Calculated properties

Formula & Symmetry & Case & Method & Remark & Result \\
\hline
gas-phase reaction [Ga(OH)3]2 → 2 Ga(OH)3 & - & - & r2SCAN-D4//PBE0-D3(BJ) & not checked against measurements & dissociation enthalpy at 298 K 181.2 kJ/mol \\
clean TiN(100) & - & butanethiol adsorbed, 1.16 nm² supercell & optB88-vdW//r2SCAN+rVV10 & not checked against measurements & molecular adsorption energy (negative if bound) -1.07 eV \\
Ge–O bond cleavage in GeH2(GeH3)–OH (germanium cluster model) by H3PO4 in aqueous solution & - & 3 additional explicit H₂O, etchant at 1 mol L⁻¹, associative reaction path & ωB97M-V/C-PCM//B3LYP-D4 & this method missed its lab check & Gibbs energy barrier at 25 °C (largest rise from the reactants or any minimum reached first) 54.1 kJ/mol; log10 of the Eyring rate per bond in s⁻¹ (25 °C, 1 mol/L of etchant) 3.3 \\
a single Mo adatom on two layers of pseudomorphic Pd on Ru(0001) & - & - & r2SCAN+rVV10 & this method missed its lab check on metal adatoms; functionals disagree on its spin; the added element's arrangement is assumed & adsorption energy from the free atom (negative if bound) -3.346 eV \\
Rh in place of one Mo atom in the top plane of the Mo(110) surface & - & - & r2SCAN+rVV10 on rescaled rev-vdW-DF2 geometries & the same calculation in rev-vdW-DF2 missed its lab check on pure metals & substitution energy (Rh taken from solid Rh, Mo returned to solid Mo) -0.40 eV; segregation energy (from the like site 4.4 Å deep, negative if this site is favored) -1.00 eV \\
clean GaN(10-10) surface & - & etch step CF4(g) → CF3 (on 1 Ga and 1 N) + F (on 1 Ga) (CF4 breaking its C-F bond), 0.99 nm² surface cell & r2SCAN+rVV10 & - & zero-point correction to the activation barrier (from the adsorbed state) -0.04 eV; zero-point correction to the transition-state energy (relative to the separated reactants) -0.03 eV; zero-point correction to the adsorption energy before reaction 0.01 eV; zero-point correction to the reaction energy (from the separated reactants to the product) 0.00 eV \\
gas-phase dissociative ionization e⁻ + GaH2(OMe) → GaH(OMe)⁺ + H + 2 e⁻ & - & - & B2GP-PLYP-D3(BJ)//ωB97X-D3(BJ) & not checked against measurements & thermochemical threshold energy at 0 K 10.31 eV \\
cubic BAs & F-43m & interstitial Mg, with the pure elements as reservoirs & HSE06 & a lower state may be missing; not checked against measurements & formation energy with Fermi level in mid gap 4.60 eV; most stable charge with Fermi level in mid gap 2 e; formation energy with Fermi level at valence band top (charge +2) 2.77 eV; formation energy with Fermi level at valence band top (charge +1) 4.26 eV; formation energy with Fermi level at valence band top (charge 0) 6.08 eV \\
gas-phase dissociative ionization e⁻ + SnMe2(OMe)2 → SnMe(OMe)2 + CH3⁺ + 2 e⁻ & - & - & ωB97M-V//ωB97X-D3(BJ) & not checked against measurements & thermochemical threshold energy at 0 K 12.65 eV \\
C54 TiSi2 & - & vacancy-P pair (V_Si–P_Si), lowest-energy state along the hop path & r2SCAN & a rival form or path lies close; not checked against measurements & relaxation volume -2.3 Å³ \\
gas-phase reaction Si(CH3)3(OCH3) + C6H5OH → Si(CH3)3(OC6H5) + CH3OH & - & second reactant: a molecular model of a phenolic hydroxyl; surface modeled: an oxidised carbon mask, or a resist & r2SCAN-D4//ωB97X-D3(BJ) & not checked against measurements & activation enthalpy at 298 K (from separated reactants, singlet path) 109.3 kJ/mol \\
gas-phase dissociative electron attachment e⁻ + SnMe(NH2)2 → Sn(NH2)2⁻ + CH3 & - & - & PBE0-D3(BJ)//ωB97X-D3(BJ) & not checked against measurements & thermochemical threshold energy at 0 K 0.77 eV \\
InGaZnO4 (amorphous, low density, 5.24 g/cm³) & - & O atom (neighbours Ga at 1.87 Å (which has 4 O), Ga at 1.91 Å (5 O), In at 2.14 Å (4 O); 3.65 Å from the defect) at an O vacancy (charge 0; the missing O was bonded to 2 In and 2 Zn; nearest metals In at 2.1 Å, In at 2.1 Å, Zn at 2.5 Å, Zn at 2.6 Å and Ga at 3.7 Å) & LAK on r2SCAN geometries & such values missed their lab check; a learned potential made the glass; includes a lasting rearrangement of the glass & quadrupole coupling C_Q of ¹⁷O 3.83 MHz; field-gradient asymmetry η 0.53 \\
Ti & #194 & diffusion of interstitial Cu & PBEsol on r2SCAN geometries & not checked against measurements & solution energy at the highest saddle (against bulk Cu) 2.17 eV \\
gaseous B(NMe2) & - & name: (dimethylamido)boron & ωB97M-V without VV10//ωB97X-D3(BJ) & - & dipole moment 4.07 D \\
I-transfer step from adsorbed BI2 to the Cu(111) surface, BI2* → BI* + I* & - & - & rev-vdW-DF2 & this method missed its lab check; no saddle, as the path falls straight to the products & energy of the proposed path's top above the adsorbed reactant 0.02 eV \\
PtSi(011) surface step from PtF6* + SiI3* to PtF5* + SiFI3* (terminating layer Si, crystal axes b < a < c) & - & - & r2SCAN+rVV10//rev-vdW-DF2 & the same calculation in rev-vdW-DF2 missed its lab check; a pose with a barely broken bond is lower; no saddle, as the path falls straight to the products; further bonds break past the saddle; the top lies below the separated reactants or products & energy of the proposed path's top above the separately adsorbed reactants -0.27 eV \\
freestanding (011)-oriented ZrO2 thin film 8 cation layers thick, cut from the ferroelectric orthorhombic Pca2_1 phase & - & polar c axis, -3% in-plane biaxial strain, 1 OH⁻ on the P+ face and 1 H⁺ on the P− face per 36 Å² & r2SCAN+rVV10 & not checked against measurements; it may have no barrier to the lower form; only metastable & change from the bulk in the spacing between cation layers 7 and 8 (counted from the polarization's positive face) -12.7 % \\
Al(Me-amd)(CH3)2* → Al(CH3)2* + Me-amd* on Al/Co-terminated CoAl(110) & - & Me-amd: N,N'-dimethylacetamidinate & harmonic transition-state theory on r2SCAN+rVV10//rev-vdW-DF2 & the same calculation in rev-vdW-DF2 missed its lab check on barriers; the barrier may be far too high, as the path may not begin at the reactant's lowest pose; the slab's lower magnetic state isn't used & log10 of the backward rate constant in s⁻¹ (300 °C, per site at unit coverages) 8.0; log10 of the reaction probability per collision from the gas (300 °C) 0.0 \\
freestanding (110)-oriented rutile SnO2 (P42/mnm) film 4 cation layers thick & - & 2×1 lateral supercell (A = 43 Å²), top and bottom surfaces each carrying 1 NH3 & r2SCAN+rVV10 & not checked against measurements & spacing between cation layers 1 and 2 (counted from the surface, mean of both faces) 3.388 Å; spacing between cation layers 2 and 3 (counted from the surface, mean of both faces) 3.358 Å \\
Y-doped wurtzite Al0.75Sc0.25N with Y on 8.33% of cation sites & - & fully relaxed Al32Sc12Y4N48 supercell, one special quasi-random structure & r2SCAN & not checked against measurements & lattice constant a 3.287 Å; lattice constant c 5.047 Å \\
the gas-phase abstraction SiH3N(CH3)2 + OH → SiH3N(CH2)(CH3) + H2O & - & - & CCSD(T)//ωB97X-D3(BJ) & - & reaction enthalpy at 298 K -111.1 kJ/mol \\
oxygen vacancy near the a-HfO2/a-InGaZn4O7 interface & - & 0.2 Å into the amorphous HfO2 from interface 1, total charge 0, reaction: the O vacancy + H2 → 2 H on its cations & r2SCAN & one path at one site in one model; not checked against measurements & energy of the initial state relative to the neutral site alone and H2 in the gas 0.51 eV; energy of the final state relative to the neutral site alone and H2 in the gas -1.03 eV \\
a-InZnO (In:Zn = 1:1) & - & In atom (neighbours O at 2.09, 2.19, 2.21, 2.28, 2.29 and 2.30 Å; nearest metal In at 3.22 Å; 4.86 Å from the defect) at an O vacancy (charge +1; the missing O was bonded to 4 In; nearest metals In at 2.1 Å, In at 2.3 Å, In at 2.4 Å, In at 2.4 Å and Zn at 3.3 Å) & r2SCAN & not checked against measurements; a learned potential made the glass; it may ionize in a larger cell; this method's Ga and In couplings were 30 to 70% too small in two measured radicals; the isotropic part lacks core polarization; this form is never the stable one in HSE06 & isotropic ¹¹⁵In hyperfine coupling 149 MHz; principal ¹¹⁵In hyperfine value (smallest in size) 147 MHz; principal ¹¹⁵In hyperfine value (middle in size) 147 MHz; principal ¹¹⁵In hyperfine value (largest in size) 153 MHz \\
wurtzite ZnO with Li on 25% of the cation sites and In on 25% of the cation sites & - & stress-free, one quasi-random Zn24Li12In12O48 cell, single domain & LDA & not checked against measurements; the gap is narrow, which makes responses unsure & piezoelectric constant e33 1.79 C/m²; piezoelectric constant e31 -0.76 C/m²; piezoelectric constant e15 -0.55 C/m²; piezoelectric constant e31,f of a clamped film -2.12 C/m² \\
bare W(110) & - & recoil ejection of W from the surface, kick along the outward normal to the W atom, which has 10 W-W bonds to the surface and is outermost, 0.85 nm² cell at 0 K, one trajectory after a recoil of 11.18 eV & r2SCAN molecular dynamics & - & rise of the W (at 15.94 fs) 0.54 Å; rise of the W (at 33.28 fs) 1.07 Å; rise of the W (at 49.12 fs) 1.52 Å; rise of the W (at 70.85 fs) 2.05 Å; rise of the W (at 96.8 fs) 2.58 Å; rise of the W (at 123.11 fs) 3.02 Å \\
orthorhombic Pca2₁ HfO2 & - & pinned to the (111) surface mesh of the polar phase at -3% biaxial strain, own lowest-energy film orientation & r2SCAN+rVV10 & - & mean Bader charge of Hf 2.72 e; mean Bader charge of O -1.36 e \\
gaseous Ga(OH) & - & name: hydroxogallium & binary-encounter-Bethe (BEB) theory on Hartree-Fock orbitals with an ωB97M-V threshold & not checked against measurements & total electron-impact ionization cross section at 70 eV 4.88 Å²; total electron-impact ionization cross section at 100 eV 4.85 Å²; total electron-impact ionization cross section at 200 eV 4.10 Å²; total electron-impact ionization cross section at 500 eV 2.66 Å²; total electron-impact ionization cross section at 1000 eV 1.72 Å² \\
EtSH adsorbed on bare NiSi(010), in the setting Pnma, whose b is the shortest axis & - & coverage 0.89 per nm², intact & vdW-DF2 & not checked against measurements; the thin slab distorts; the surface is metastable, as it has a lower form; at best metastable, as a reacted form is lower in r2SCAN+rVV10 & adsorption energy (negative if bound) -0.60 eV \\
the gas-phase reaction W((CH3)3CN)2(N(CH3)2)2 → W((CH3)3CN)2(N(CH3)2) + N(CH3)2 & - & - & RPBE//PBE0-D3(BJ) & not checked against measurements & reaction enthalpy at 298 K 291.1 kJ/mol \\
alpha-cristobalite SiO2 (101) surface, single silanol coverage 4.9 /nm² & - & reaction O-SiMe2(NMe2)* + H → O-SiMe2(NMeCH2)* + H2 (hydrogen abstraction by a radical; following O-H* + SiMe2(NMe2)2 → O-SiMe2(NMe2)* + HNMe2; the grafted Si is bonded to one O of the surface), 1.63 nm² surface cell & transition-state theory on HSE06-D3(BJ)//r2SCAN+rVV10 & not checked against measurements & log10 of the rate of crossing the barrier in s⁻¹ (from the gas at 1 Torr, per free site, 100 °C) 4.1; log10 of the rate of crossing the barrier in s⁻¹ (from the gas at 1 Torr, per free site, 200 °C) 4.4; log10 of the rate of crossing the barrier in s⁻¹ (from the gas at 1 Torr, per free site, 300 °C) 4.5; log10 of the rate of crossing the barrier in s⁻¹ (from the gas at 1 Torr, per free site, 400 °C) 4.7 \\
glassy Ga2O3 & - & O atom (bonded to 3 Ga; 3.78 Å from the defect) at an O vacancy (charge +2; the missing O was bonded to 3 Ga; nearest metals Ga at 2.6 Å, Ga at 2.8 Å, Ga at 2.8 Å, Ga at 3.0 Å and Ga at 3.2 Å) & HSE06 on r2SCAN geometries & such values missed their lab check; a learned potential made the glass & quadrupole coupling C_Q of ¹⁷O 4.97 MHz \\